DFT results

r2SCAN ΔSCF on r2SCAN+rVV10 geometries predicts that a C atom (in C4H10NSi; bonded to 3 H and C; one of 2 alike) of reacted SiH3(NEt2) (split into C4H10NSi (on Ir) and 3 × H (on Ir)) on bare Ir(111) (coverage 0.98 per nm²) (remark: not checked against measurements; other products may be lower) has an initial-state part of the C 1s shift (relative to C bonded to 3 H and C in gaseous SiH3(NEt2), after adding the adsorbate-free surface's work function) of 1.13 eV.
r2SCAN ΔSCF on r2SCAN+rVV10 geometries predicts that a C atom (in C6H18HfN3; bonded to 3 H and N; one of 6 alike) of the adsorbed product of the step Hf(NMe2)4 → Hf(NMe2)3* + NMe2* on adsorbate-free hexagonal La2O3(0001) (surface coverage 0.83 nm⁻²) (remark: not checked against measurements; the product may have lower forms) has an initial-state part of the C 1s shift (relative to C bonded to 3 H and N in gaseous Hf(NMe2)4) of -0.50 eV.
r2SCAN ΔSCF on r2SCAN+rVV10 geometries gives a C atom (bonded to 3 H and C; C-C 1.50 Å; one of 3 alike) of intact adsorbed Si(OEt)4 on bare (0001)-oriented ruthenium surface (surface coverage 0.99 nm⁻²) (remark: not checked against measurements) an initial-state part of the C 1s shift (relative to C bonded to 3 H and C in gaseous Si(OEt)4, after adding the adsorbate-free surface's work function) of 2.05 eV.
r2SCAN ΔSCF on r2SCAN+rVV10 geometries gives a C atom (bonded to 3 H and N; one of 2 alike) of intact adsorbed HNMe2 on TiN(111), with a full layer of O in the places of the next N, and H on one O in three (coverage 1.08 per nm²) (remark: not checked against measurements; an idealized termination; at best metastable, as a reacted form is lower) an initial-state part of the C 1s shift (relative to C bonded to 3 H and N in gaseous HNMe2, after adding the adsorbate-free surface's work function) of 1.19 eV.